wurtzite aluminium antimonide (space group P63mc, #186), (11-20) slab, thickness t = 8.7 Å / PET-MAD-S 1.6 (machine-learned potential) / surface energy: 0.6 J/m^2